{"compound": "AlN", "system": "N self-interstitial neighboring B at the Al position, most stable geometry for each charge state", "method": "DFT-HSE06", "remark": "the spin is unsure; not checked against measurements", "lowest principal value of the force dipole tensor at defect charge q = +1, Fermi level at the top of the valence band (positive when it dilates the crystal) [eV]": -6.7, "intermediate principal value of the force dipole tensor (elastic dipole, positive for dilation of the crystal) in the +1 charge state, EF at the valence band top [eV]": 2.4, "maximum principal elastic dipole, charge +1, EF − E_VBM = 0 (positive for expansion) [eV]": 8.4}